rev-vdW-DF2 run on atomic fluorine overlayer on the silicon-terminated (210) face of TiSi (unit cell with b < c < a), in-plane cell area 0.97 nm² (remark: not checked against measurements) finished: average formation energy per adsorbate with respect to F2 gas, 1.0 adsorbates/nm² = -4.17 eV, average formation energy per adsorbate with respect to F2 gas, 4.1 adsorbates/nm² = -4.09 eV
ωB97X-D3(BJ) run on the transition state of the gas-phase ligand exchange SnCl4 + SiH2I2 → SnCl3I + SiH2ClI, singlet path finished: breaking Sn–Cl bond length = 2.69 Å, MBO of the breaking Sn–Cl bond = 0.45, breaking Si–I bond length = 2.67 Å, MBO of the breaking Si–I bond = 0.68, forming Sn–I bond length = 2.70 Å, MBO(Sn···I) for the bond being formed = 0.81